Calculated properties

| Compound | Symmetry | Functional | Remark | Magnetic moment [μB/atom] |
|---|---|---|---|---|
| Ce3Ta2N6 | I4/mmm | r2SCAN | the magnetic order is undecided | 0.3 |